First-principles data

* MgRh2Al (P4/mmm, no. 123): GGA-PBEsol elastic constant C13 102.1 GPa, elastic constant C33 243.8 GPa, elastic constant C44 101.3 GPa, Drude plasma energy (mean over directions) 5.981 eV, Drude plasma energy (in the basal plane) 6.099 eV, Drude plasma energy (along c) 5.739 eV
* Sr2BiCl (R-3m, no. 166): AM05 elastic constant C13 18.39 GPa, elastic constant C33 24.32 GPa, elastic constant C44 17.45 GPa, Poisson's ratio (Hill average) 0.276, longitudinal speed of sound in a polycrystal 2.916 km/s, transverse speed of sound in a polycrystal 1.622 km/s
* AgGa4AlSe8 (P-42m, no. 111): GGA-PBEsol elastic constant C13 25.84 GPa, elastic constant C33 47.61 GPa, elastic constant C44 20.56 GPa, Poisson's ratio (Hill average) 0.282, longitudinal speed of sound in a polycrystal 3.564 km/s, transverse speed of sound in a polycrystal 1.963 km/s
* TaRh2Ga (I4/mmm, no. 139): GGA-PBEsol elastic constant C13 196.4 GPa, elastic constant C33 378.4 GPa, elastic constant C44 84.27 GPa, Drude plasma energy (along c) 4.558 eV, resistivity times mean free path, ρλ (mean over directions) 24.64 10⁻¹⁶ Ω m², resistivity times mean free path, ρλ (along c) 13.49 10⁻¹⁶ Ω m²
* CaCu2SiS4 (I-42m, no. 121): LDA elastic constant C13 69.40 GPa, elastic constant C33 66.78 GPa, elastic constant C44 22.36 GPa, Poisson's ratio (Hill average) 0.401, longitudinal speed of sound in a polycrystal 5.193 km/s, transverse speed of sound in a polycrystal 2.114 km/s
* HfTiInAl (P4mm, no. 99): GGA-PBEsol elastic constant C13 74.74 GPa, elastic constant C33 177.7 GPa, elastic constant C44 86.98 GPa, Drude plasma energy (mean over directions) 4.297 eV, Drude plasma energy (in the basal plane) 4.965 eV, Drude plasma energy (along c) 2.467 eV
* LaScO3 (P-6m2): SOGGA elastic constant C13 52.91 GPa, elastic constant C33 344.8 GPa, elastic constant C44 25.14 GPa, Poisson's ratio (Hill average) 0.354, longitudinal speed of sound in a polycrystal 6.300 km/s, transverse speed of sound in a polycrystal 2.993 km/s
* Be3Cd2Zn2Se7 (R3m, no. 160): GGA-PBEsol elastic constant C13 40.42 GPa, elastic constant C33 136.5 GPa, elastic constant C44 24.79 GPa, Poisson's ratio (Hill average) 0.306, longitudinal speed of sound in a polycrystal 4.421 km/s, transverse speed of sound in a polycrystal 2.337 km/s
* Sc2O2Se (P-3m1, no. 164): vdW-DF3-opt2 elastic constant C13 86.98 GPa, elastic constant C33 233.3 GPa, elastic constant C44 89.32 GPa, Poisson's ratio (Hill average) 0.268, longitudinal speed of sound in a polycrystal 7.047 km/s, transverse speed of sound in a polycrystal 3.970 km/s
* In5P3As2 (I-4m2, no. 119): r²SCAN elastic constant C13 49.81 GPa, elastic constant C33 91.40 GPa, elastic constant C44 42.55 GPa, Poisson's ratio (Hill average) 0.284, Vickers hardness (empirical estimate) 4.857 GPa, longitudinal speed of sound in a polycrystal 4.593 km/s
* BSi2P (I-42d, no. 122): r²SCAN elastic constant C13 71.14 GPa, elastic constant C33 234.4 GPa, elastic constant C44 126.8 GPa, Poisson's ratio (Hill average) 0.170, Vickers hardness (empirical estimate) 16.11 GPa, longitudinal speed of sound in a polycrystal 10.01 km/s
* LaAuGa2 (R-3m, no. 166): GGA-PBEsol elastic constant C13 54.79 GPa, elastic constant C33 94.11 GPa, elastic constant C44 49.90 GPa, Drude plasma energy (mean over directions) 4.449 eV, Drude plasma energy (in the basal plane) 4.765 eV, Drude plasma energy (along c) 3.735 eV
* MgPt2Ga (P4/mmm, no. 123): GGA-PBEsol elastic constant C13 135.4 GPa, elastic constant C33 231.7 GPa, elastic constant C44 73.10 GPa, Poisson's ratio (Hill average) 0.319, longitudinal speed of sound in a polycrystal 4.422 km/s, transverse speed of sound in a polycrystal 2.279 km/s
* Al2GeS (I-42d): GGA-PBEsol elastic constant C13 50.10 GPa, elastic constant C33 100.2 GPa, elastic constant C44 42.63 GPa, Poisson's ratio (Hill average) 0.287, longitudinal speed of sound in a polycrystal 6.026 km/s, transverse speed of sound in a polycrystal 3.291 km/s
* BaPdZnAl (R3m, no. 160): HSE elastic constant C13 13.44 GPa, elastic constant C33 80.94 GPa, elastic constant C44 4.24 GPa, Poisson's ratio (Hill average) 0.350, longitudinal speed of sound in a polycrystal 3.590 km/s, transverse speed of sound in a polycrystal 1.726 km/s
* Pd4NiAu (P4/mmm): GGA-PBEsol elastic constant C13 178.1 GPa, elastic constant C33 238.6 GPa, elastic constant C44 92.30 GPa, largest spin moment on one atom 0.933 μB, Poisson's ratio (Hill average) 0.357, longitudinal speed of sound in a polycrystal 4.641 km/s
* KAsS2 (P-3m1): LDA elastic constant C13 33.20 GPa, elastic constant C33 95.41 GPa, elastic constant C44 32.43 GPa, Poisson's ratio (Hill average) 0.261, longitudinal speed of sound in a polycrystal 5.339 km/s, transverse speed of sound in a polycrystal 3.036 km/s
* MgGa2 (P6/mmm): GGA-PBEsol elastic constant C13 45.44 GPa, elastic constant C33 62.61 GPa, elastic constant C44 14.26 GPa, Poisson's ratio (Hill average) 0.403, longitudinal speed of sound in a polycrystal 3.768 km/s, transverse speed of sound in a polycrystal 1.522 km/s
* Ba2SbH (P4/nmm): GGA-PBEsol elastic constant C13 13.84 GPa, elastic constant C33 82.20 GPa, elastic constant C44 15.64 GPa, Poisson's ratio (Hill average) 0.234, longitudinal speed of sound in a polycrystal 3.401 km/s, transverse speed of sound in a polycrystal 2.003 km/s
* Mo2AuC (R3m, no. 160): GGA-PBEsol elastic constant C13 195.3 GPa, elastic constant C33 362.2 GPa, elastic constant C44 71.83 GPa, Drude plasma energy (mean over directions) 4.444 eV, Drude plasma energy (in the basal plane) 4.743 eV, Drude plasma energy (along c) 3.774 eV
* Cs2GaF5 (P4/mmm, no. 123): HISS elastic constant C13 16.13 GPa, elastic constant C33 79.72 GPa, elastic constant C44 13.59 GPa, Poisson's ratio (Hill average) 0.265, longitudinal speed of sound in a polycrystal 3.238 km/s, transverse speed of sound in a polycrystal 1.830 km/s
* TlMgBiBr6 (P312): GGA-PBEsol elastic constant C13 12.43 GPa, elastic constant C33 14.55 GPa, elastic constant C44 7.50 GPa, Poisson's ratio (Hill average) 0.336, longitudinal speed of sound in a polycrystal 2.238 km/s, transverse speed of sound in a polycrystal 1.112 km/s
* YHfCu2 (P4/mmm, no. 123): GGA-PBEsol elastic constant C13 75.00 GPa, elastic constant C33 164.2 GPa, elastic constant C44 39.81 GPa, Drude plasma energy (mean over directions) 4.155 eV, Drude plasma energy (in the basal plane) 4.485 eV, Drude plasma energy (along c) 3.400 eV
* NaBHfO4 (I-4, no. 82): GGA-PBEsol elastic constant C13 31.88 GPa, elastic constant C33 94.09 GPa, elastic constant C44 20.25 GPa, Poisson's ratio (Hill average) 0.276, longitudinal speed of sound in a polycrystal 4.395 km/s, transverse speed of sound in a polycrystal 2.446 km/s
* MgZn4O5 (I-4m2, no. 119): HSE elastic constant C13 125.4 GPa, elastic constant C33 167.8 GPa, elastic constant C44 75.82 GPa, Poisson's ratio (Hill average) 0.350, longitudinal speed of sound in a polycrystal 6.307 km/s, transverse speed of sound in a polycrystal 3.028 km/s
* BaZnGa (P-6m2): HSE elastic constant C13 20.10 GPa, elastic constant C33 50.56 GPa, elastic constant C44 13.93 GPa, Poisson's ratio (Hill average) 0.339, longitudinal speed of sound in a polycrystal 3.070 km/s, transverse speed of sound in a polycrystal 1.516 km/s
* RhCu2In (I-4m2, no. 119): GGA-PBEsol elastic constant C13 150.2 GPa, elastic constant C33 202.8 GPa, elastic constant C44 73.09 GPa, Drude plasma energy (mean over directions) 6.030 eV, Drude plasma energy (in the basal plane) 5.151 eV, Drude plasma energy (along c) 7.484 eV
* BaPtSn2 (R-3m, no. 166): GGA-PBEsol elastic constant C13 40.49 GPa, elastic constant C33 63.26 GPa, elastic constant C44 36.56 GPa, Drude plasma energy (mean over directions) 4.231 eV, Drude plasma energy (in the basal plane) 4.693 eV, Drude plasma energy (along c) 3.107 eV
* ZrAuAg2 (I4/mmm): GGA-PBEsol elastic constant C13 128.6 GPa, elastic constant C33 161.4 GPa, elastic constant C44 76.61 GPa, Drude plasma energy (mean over directions) 4.340 eV, Drude plasma energy (in the basal plane) 4.771 eV, Drude plasma energy (along c) 3.315 eV
* KLiCdSe2 (I-4m2, no. 119): GGA-PBEsol elastic constant C13 11.83 GPa, elastic constant C33 42.32 GPa, elastic constant C44 4.34 GPa, Poisson's ratio (Hill average) 0.316
* MgCdHg2S4 (I-42m, no. 121): GGA-PBEsol elastic constant C13 53.23 GPa, elastic constant C33 69.75 GPa, elastic constant C44 24.51 GPa, Poisson's ratio (Hill average) 0.373, longitudinal speed of sound in a polycrystal 3.798 km/s, transverse speed of sound in a polycrystal 1.709 km/s
* Al5P4As (I-4, no. 82): GGA-PBEsol elastic constant C13 63.94 GPa, elastic constant C33 123.7 GPa, elastic constant C44 57.48 GPa, Poisson's ratio (Hill average) 0.276, Vickers hardness (empirical estimate) 6.674 GPa, longitudinal speed of sound in a polycrystal 7.353 km/s